First-principles data

compound & space group & system & method & remark & result \\
\hline
reaction SiCl2(CH3)(N(CH3)2) + HCl → SiCl3N(CH3)2 + CH4 in the gas phase & - & - & transition-state theory with Eckart tunneling on ωB97M-V//ωB97X-D3(BJ) & this method missed its lab check on rates & log10 k at 100 °C (high-pressure limit, k in cm³ molecule⁻¹ s⁻¹) -41.1; log10 k at 200 °C (high-pressure limit, k in cm³ molecule⁻¹ s⁻¹) -35.4; log10 k at 300 °C (high-pressure limit, k in cm³ molecule⁻¹ s⁻¹) -31.6; log10 k at 400 °C (high-pressure limit, k in cm³ molecule⁻¹ s⁻¹) -28.9 \\
Cu_Ga + H near the interface of amorphous SiO2 on amorphous InGaZnO4 & - & in the amorphous InGaZnO4, 2.8 Å away from interface 1 & TASK & one site in one model; the glass itself may hold the carrier; not checked against measurements & E(0/-1) − EV, with EV of amorphous InGaZnO4 2.03 eV \\
solid Au(C9H18N2)(hmds) (C9H18N2 has SMILES CC(C)N1[C-]=[N+](C(C)C)CC1) & - & molecular crystal, sp. gr. C2/c, Z(primitive) = 2 & rev-vdW-DF2 & this method missed its lab check on differences between like compounds; melting and decomposition are ignored; this method overstates metal-organics' vapor pressures, on average over tenfold; this functional's sublimation energies depend on the pseudopotentials & log10 of the vapor pressure in Pa at 25 °C -6.1; log10 of the vapor pressure in Pa at 125 °C 0.2; log10 of the vapor pressure in Pa at 175 °C 2.3; log10 of the vapor pressure in Pa at 225 °C 4.0; subl. temp. (VP = 1 mmHg) 443 K \\
low-density a-InGaZnO4 (ρ = 4.75 g/cm³) & - & metal with a share of the trapped electrons at an O vacancy holding one H (charge -1; with two electrons trapped on metals) & HSE06 ΔSCF on r2SCAN geometries & not checked against measurements; a learned potential made the glass; without the cell's charged background, about 0.2 eV higher per unit of positive charge; most sites may ionize in a larger cell; some sites aren't minima in HSE06; some sites include a lasting rearrangement of the glass; most sites are probably less stable than at charge +1 & average In 3d binding energy shift of the 3 In atoms coordinated by 5 O, with respect to the In average in the defect-free film -0.49 eV \\
amorphous indium gallium oxide with an atomic In:Ga ratio of 1:5 & - & O atom (bonded to 3 In; 3.71 Å from the defect) at interstitial H (charge -1; as H on metal; nearest metals Ga at 1.6 Å, Ga at 2.3 Å, Ga at 2.4 Å, Ga at 2.9 Å and In at 3.2 Å) & r²SCAN & not checked against measurements; a learned potential made the glass; usually not the lowest form at this charge; without the cell's charged background, about 0.2 eV higher per unit of positive charge; with the core hole its sign may differ & initial-state O 1s core-level binding energy shift relative to the O average in the defect-free film -0.54 eV; initial-state O 1s core-level binding energy shift relative to the same atom in the defect-free structure 0.02 eV \\
a single C adatom on Ru(10-10) & - & - & r2SCAN+rVV10 & not checked against measurements; the slab's magnetism may be an artefact & energy change on adsorbing an isolated atom on the surface (negative if bound) -7.282 eV \\
zinc-blende ZnS & F-43m, cubic & interstitial Mo & DD-RSH-CAM & a lower state may be missing; less sure for a partly filled d or f shell; this method missed its lab check & charge-state transition level (2+/3+) referenced to the VBM 1.27 eV; charge-state transition level (2+/3+) under the CBM 2.82 eV; charge-state transition level (1+/2+) referenced to the VBM 2.19 eV; charge-state transition level (1+/2+) under the CBM 1.90 eV; charge-state transition level (0/1+) referenced to the VBM 3.14 eV; charge-state transition level (0/1+) under the CBM 0.95 eV \\
In-Ga-Zn oxide (amorphous, 1:4:1 metal atomic ratio) & - & O vacancy (charge +1) & r²SCAN & not checked against measurements; a learned potential made the glass; such forms are almost never the stable ones; some sites may ionize in a larger cell & mean overall electron spin resonance rms line width due to In, Ga and H hyperfine structure across 32 sites 159.9 mT; smallest overall electron spin resonance rms line width due to In, Ga and H hyperfine structure among 32 sites 34.6 mT; SD of the complete ESR hyperfine pattern from In, Ga and H (maximum of 32 sites) 851.9 mT; SD (1σ) of the rms width of the whole EPR hyperfine pattern (In, Ga and H nuclei, 32 sites) 183.4 mT \\
N2O* → N2* + O* on Ir(111) precovered with 7.8 CO/nm² & - & cell cross-section 1.03 nm^2 & optB88-vdW//rev-vdW-DF2 & the same calculation in rev-vdW-DF2 missed its lab check on clean surfaces' barriers; the layer rearranges into a higher form than its reference, and a lower one may exist; the top lies below the separated reactants or products & activation barrier relative to the adsorbed reactant -0.02 eV \\
In-Ga-Zn oxide (amorphous, 2:1:1 metal atomic ratio) & - & 11 O atoms (those within 4 Å of the defect) at an O vacancy (charge +2; the missing O was bonded to 2 In, 1 Ga and 1 Zn; nearest metals In at 2.1 Å, Ga at 2.4 Å, In at 2.7 Å, Zn at 2.7 Å and In at 3.5 Å) & r²SCAN & not checked against measurements; a learned potential made the glass; without the cell's charged background, about 0.2 eV higher per unit of positive charge & mean O 1s binding energy shift in the initial-state approximation, relative to the same atoms without the defect 0.13 eV \\
single bismuth atom on the (0001) face of zirconium & - & - & GGA-PBEsol & - & shortest adatom–Zr bond length at the global-minimum site 2.94 Å; elevation above the unadsorbed surface's outermost atom at the energetically lowest site 2.12 Å; adatom local spin magnetic moment, magnitude, by Hirshfeld analysis at the energetically most favourable site 0.00 μB \\
initially bare rutile GeO2(110), after adsorbing 0.9 HBr per nm² & - & 1.07 nm² cell & HSE06//r2SCAN+rVV10 & sensitive to the slab's thickness & ΔV_vac relative to the unmodified surface, referenced to the bulk-like potential in the slab interior -0.14 eV \\
alpha-quartz silicon dioxide & - & complex of C substituting for O and S substituting for O, charge +1, spin 1/2, about C1 symmetry, nucleus: C with 1 S at 1.76 Å and 2 Si at 1.86 Å, part of the defect and with the most spin & r2SCAN on HSE06 geometries & - & Voronoi atomic spin population ρ 0.727 electrons \\
bare Cu(100) & - & ordered monolayer of the amine C10H6F17N (R-NH2 → RNH2*, R = 1H,1H,2H,2H-perfluorodecyl), 2.63 molecules per nm², 1 per cell & rev-vdW-DF2 & this kind of calculation missed its lab check; such changes were mostly too negative & work function shift ΔΦ on coating -0.98 eV \\
C & Fd-3m & C vacancy at the 90° Shockley partial, Burgers vector 1/6⟨112⟩, line along ⟨110⟩, glide plane (111), core structure: glide set, with the double-period reconstruction, one defect per 10.1 Å of line & r²SCAN & this method missed its lab check in Si & Eb to the dislocation (Eb > 0 attractive), EF − E_VBM = 0.01 eV 2.75 eV; Eb to the dislocation (Eb > 0 attractive), EF − E_VBM = 3.88 eV 3.03 eV \\
bare wurtzite ZnO(10-10) & - & ordered monolayer of the amine C8H19N (R-NH2 → RNH2*, R = octyl), 2.98 molecules per nm², 1 per cell & BEEF-vdW on rev-vdW-DF2 geometries & not checked against measurements & per-molecule reaction energy ΔEr (from the uncoated surface and gaseous reactant, ΔEr < 0 favorable) -1.67 eV \\